formula & space group & functional & formation energy per atom [eV per atom] \\
\hline
Sn3Ge5 & #121 & HSE & 0.28 \\